first intermediate in the aqueous oxidation of the In-P bond of In(OH)2(H2O)-PH2 (a cluster model of InP) by H2O2 with H3O⁺, 3 further explicit waters, etchant at 1 mol/L, its parts already together, multistep oxidation; at this point: with the bond whole and no new group other than water on the metal after the oxidant has split; ωB97M-V/SMD//B3LYP-D4; In-P Wiberg bond order (bond to the leaving group) 0.60; intrinsic atomic orbital charge on the central In 1.45 e; intrinsic atomic orbital charge on the leaving P 0.78 e
first intermediate in the aqueous cleavage of the In-P bond of In(OH)2(H2O)-PH2 (a cluster model of InP) by acetic acid, 3 further explicit waters, etchant at 1 mol/L, a path on which the metal first binds the new group; at this point: with the bond whole and a new group other than water on the metal; ωB97M-V/SMD//B3LYP-D4; In-P Wiberg bond order (bond to the leaving group) 0.94; intrinsic atomic orbital charge on the central In 1.32 e; intrinsic atomic orbital charge on the leaving P -0.24 e
first activated complex formed as HF splits the indium–phosphorus bond of In(OH)₂(H₂O)-PH₂ (a cluster mimicking InP) in aqueous solution, no further explicit waters, etchant at 1 mol/L, a path on which the metal first binds the new group; at this point: 2 H transfers; ωB97M-V/SMD//B3LYP-D4; In-P Wiberg bond order (bond to the leaving group) 0.73; intrinsic atomic orbital charge on the central In 1.49 e; intrinsic atomic orbital charge on the leaving P 0.04 e